LaAu2ZnSb (No. 129) was studied in PBEsol (remark: doubtful), where its DOS within ~0.2 eV of EF equals 0.358 states/eV per atom.